First-principles data

Q: What does rev-vdW-DF2 give for the splitting of surface-bound CH3CCH into surface-bound CH3CC and H on the Al/Ni-terminated (110) face of NiAl already carrying 5.3 Al(CH3) adsorbates per square nanometer (surface cell area 0.94 nm²) (remark: this method missed its lab check on clean surfaces' barriers; the layer rearranges into a higher form than its reference, and a lower one may exist; any barrier to entering the layer is left out)?
A: The energy of the transition state relative to the gas-phase reactant is -0.08 eV.

Task: estimate the RPBE//rev-vdW-DF2 result for Al(CH3)2Cl(ads) → Al(CH3)2(ads) + Cl(ads) on θ-CuAl2(001) (Al termination, I precoverage 6.8 nm⁻²) (surface cell area 1.46 nm²) (remark: the saddle has no imaginary mode on a rigid slab; the surface itself rearranges; any barrier to entering the layer is left out).
Answer: energy of the transition state relative to the gas-phase reactant 1.49 eV

Q: What does rev-vdW-DF2 give for the reaction Rh(cod)(Cp)* → Rh(cod)* + (Cp)* on Rh(111) precovered with 7.6 O per nm² (1.57 nm² cell, cod: 1,5-cyclooctadiene) (remark: this method missed its lab check on clean surfaces' barriers; the layer has a lower arrangement that the search missed; the search may have missed a lower arrangement of the layer; the path may rise further; any barrier to entering the layer is left out; only an estimate, as no saddle converged)?
A: The energy of the transition state relative to the gas-phase reactant is -0.45 eV.

Q: What does RPBE//rev-vdW-DF2 give for the reaction Cu(hfac)(vtms)* → Cu(CF3C(O)CC(CF3)O)(vtms)* + H* on Cu(111) (hfac: hexafluoroacetylacetonate, vtms: vinyltrimethylsilane, SiC5H12)?
A: The energy of the transition state relative to the gas-phase reactant is 3.64 eV.

Task: estimate the r2SCAN+rVV10//rev-vdW-DF2 result for Si2H6* dissociation into SiH3SiH2* and H* on Si-terminated TaSi2(10-12) with 7.9 preadsorbed Br atoms per nm² (surface cell area 1.53 nm²) (remark: the same calculation in rev-vdW-DF2 missed its lab check on clean surfaces' barriers; the layer has a lower arrangement that the search missed; the saddle has no imaginary mode on a rigid slab; the surface itself rearranges; the layer rearranges into a higher form than its reference, and a lower one may exist; may include a further rebuilding of the surface; DFT didn't follow the whole path).
Answer: energy of the transition state relative to the gas-phase reactant 0.70 eV

Q: What does optB88-vdW//rev-vdW-DF2 give for H loss from H2O* to give OH* and H* on the Si-terminated (112) facet of tetragonal-phase WSi2 already carrying 14.5 O adatoms per nm² (surface cell area 1.24 nm²) (remark: the same calculation in rev-vdW-DF2 missed its lab check on clean surfaces' barriers; the layer has a lower arrangement that the search missed; the surface itself rearranges; the layer rearranges into a higher form than its reference, and a lower one may exist; may include a further rebuilding of the surface; any barrier to entering the layer is left out; only an estimate, as no saddle converged)?
A: The energy of the transition state relative to the gas-phase reactant is 0.28 eV.

Task: estimate the r2SCAN+rVV10//rev-vdW-DF2 result for bond scission CH3CH2OH* → CH3CH2O* + H* on Mo(110) bearing 1.1 coadsorbed toluene per nm² (surface cell area 1.75 nm²) (remark: the same calculation in rev-vdW-DF2 missed its lab check on clean surfaces' barriers; any barrier to entering the layer is left out).
Answer: energy of the transition state relative to the gas-phase reactant -0.76 eV

Q: What does rev-vdW-DF2 give for bond cleavage in HCOOH* to yield HCOO* and H* on Ru(0001) with an acetylacetonate adlayer of 2.5 ligands nm⁻² (1.59 nm² cell, acac: acetylacetonate) (remark: this method missed its lab check on clean surfaces' barriers; any barrier to entering the layer is left out)?
A: The energy of the transition state relative to the gas-phase reactant is -0.33 eV.

Q: What does rev-vdW-DF2 give for SiI3CH3(ads) → CH3(ads) + SiI3(ads) on ScSi(010) (Sc/Si termination, cell axes c < a < b) (remark: this method missed its lab check; it probably has a faster way to split; only an estimate, as no saddle converged; a reactant or product has no intact minimum)?
A: The energy of the transition state relative to the gas-phase reactant is -1.06 eV.

Task: estimate the RPBE//rev-vdW-DF2 result for the reaction SiH2Cl2* → SiH2Cl* + Cl* on Co/Si-terminated CoSi(100) precovered with 3.2 Me-amd per nm² (1.56 nm² cell, Me-amd: N,N'-dimethylacetamidinate) (remark: the layer has a lower arrangement that the search missed; any barrier to entering the layer is left out).
Answer: energy of the transition state relative to the gas-phase reactant 2.14 eV

Task: estimate the optB88-vdW//rev-vdW-DF2 result for F loss from MoF6* to give MoF5* and F* on the Si-terminated (112) facet of tetragonal-phase MoSi2 already carrying 6.5 Cl adatoms per nm² (surface cell area 1.24 nm²) (remark: the same calculation in rev-vdW-DF2 missed its lab check on clean surfaces' barriers; the surface itself rearranges; the layer rearranges into a higher form than its reference, and a lower one may exist; may include a further rebuilding of the surface; any barrier to entering the layer is left out).
Answer: energy of the transition state relative to the gas-phase reactant -0.98 eV

Task: estimate the r2SCAN+rVV10//rev-vdW-DF2 result for the dissociation of adsorbed CH3CH2OH into adsorbed CH2CH2OH and H on Ir(111) with 1.9 preadsorbed Cp ligands per nm² (surface cell area 1.61 nm²) (remark: the same calculation in rev-vdW-DF2 missed its lab check on clean surfaces' barriers; the layer has a lower arrangement that the search missed; any barrier to entering the layer is left out).
Answer: energy of the transition state relative to the gas-phase reactant -0.11 eV

Task: estimate the rev-vdW-DF2 result for the reaction SiCl4* → SiCl3* + Cl* on Si-terminated PtSi(011) (axes b < a < c) precovered with 5.7 Cl per nm² (1.58 nm² cell) (remark: this method missed its lab check on clean surfaces' barriers; the barrier may be too high, as the path starts above the reactants' lowest state; the saddle has no imaginary mode on a rigid slab; the layer rearranges into a higher form than its reference, and a lower one may exist).
Answer: energy of the transition state relative to the gas-phase reactant 1.83 eV and energy of the transition state less that on the clean surface, both relative to the gas 1.69 eV

Task: estimate the rev-vdW-DF2 result for the reaction NiCp(NO)* → Ni(Cp)* + NO* on Ni/Si-terminated NiSi(111) precovered with 2.6 N(CH3)2 per nm² (1.16 nm² cell) (remark: this method missed its lab check on clean surfaces' barriers; the layer rearranges into a higher form than its reference, and a lower one may exist).
Answer: energy of the transition state relative to the gas-phase reactant -1.35 eV and energy of the transition state less that on the clean surface, both relative to the gas 1.15 eV

Task: estimate the rev-vdW-DF2 result for Cl elimination from adsorbed IrCl3 to adsorbed IrCl2 on Si-terminated IrSi(011) (lattice axes b < a < c) carrying 19.1 Ir/nm² (surface cell area 1.57 nm²) (remark: this method missed its lab check on clean surfaces' barriers; the surface itself rearranges).
Answer: energy of the transition state relative to the gas-phase reactant -6.08 eV

Q: What does r2SCAN+rVV10//rev-vdW-DF2 give for the Si3H8* → SiH3SiHSiH3* + H* step on CsCl-type RuSi(110) with Ru/Si termination and a tmm precoverage of 2.1 nm⁻² (0.97 nm² cell, tmm: trimethylenemethane) (remark: the same calculation in rev-vdW-DF2 missed its lab check on clean surfaces' barriers; the barrier may be far too high, as the path may not begin at the reactant's lowest pose)?
A: The energy of the transition state relative to the gas-phase reactant is -2.44 eV.

Task: estimate the rev-vdW-DF2 result for the SiH3Cl* → SiH3* + Cl* elementary reaction on Si-terminated NbSi2 ((10-12) facet) with an Cl precoverage of 9.1 per nm² (surface cell area 1.53 nm²) (remark: this method missed its lab check on clean surfaces' barriers; the layer has a lower arrangement that the search missed; the barrier may be too high, as the path starts above the reactants' lowest state; the surface itself rearranges; counts from the reactant's rearranged layer; the top may be too high, as its layer is in a higher form than the reactant's; the search may have missed a lower arrangement of the layer; may include a further rebuilding of the surface).
Answer: energy of the transition state relative to the gas-phase reactant 2.18 eV

Q: What does RPBE//rev-vdW-DF2 give for the SiClF3* → SiClF2* + F* elementary reaction on Si-terminated ZrSi2 ((021) facet, axes c < a < b) (remark: the saddle is mainly another motion than the bond's breaking)?
A: The energy of the transition state relative to the gas-phase reactant is 0.76 eV.

Q: What does optB88-vdW//rev-vdW-DF2 give for SiH2I2* → SiH2I* + I* over Si-terminated NiSi2(111) in the presence of 5.2 CH2CHCH2 per nm² (surface cell area 1.15 nm²) (remark: the same calculation in rev-vdW-DF2 missed its lab check on clean surfaces' barriers; the layer has a lower arrangement that the search missed; the barrier may be too high, as the path starts above the reactants' lowest state; the surface itself rearranges; the layer rearranges into a higher form than its reference, and a lower one may exist; the search may have missed a lower arrangement of the layer; only an estimate, as no saddle converged)?
A: The energy of the transition state relative to the gas-phase reactant is 1.08 eV.

Q: What does r2SCAN+rVV10//rev-vdW-DF2 give for the reaction Ru(C6H6)(chd)* → Ru(cyclo[CCHCHCHCHCH])(chd)* + H* on Al-terminated RuAl(100) precovered with 1.2 chd per nm² (1.61 nm² cell, chd: 1,3-cyclohexadiene) (remark: the same calculation in rev-vdW-DF2 missed its lab check on clean surfaces' barriers; the barrier may be too low, as DFT didn't follow the whole path; any barrier to entering the layer is left out)?
A: The energy of the transition state relative to the gas-phase reactant is 0.09 eV.

Task: estimate the rev-vdW-DF2 result for SiHCl3* → SiCl3* + H* over Si-terminated CoSi2(111) in the presence of 6.3 CH2CHCH2 per nm² (surface cell area 1.12 nm²) (remark: this method missed its lab check on clean surfaces' barriers; the barrier may be too high, as the path starts above the reactants' lowest state; the surface itself rearranges; the layer rearranges into a higher form than its reference, and a lower one may exist; the search may have missed a lower arrangement of the layer; the barrier may be too low, as DFT didn't follow the whole path).
Answer: energy of the transition state relative to the gas-phase reactant 1.74 eV